First-principles data

RPBE at r2SCAN's lattice predicts that a boron atom occupying a gallium lattice site complexed with an interstitial beryllium atom in α-gallium nitride (q = +2, point group Cs) has a minimum B-N bond distance at the defect site of 1.460 Å and a minimum Be-N bond distance at the defect site of 1.646 Å.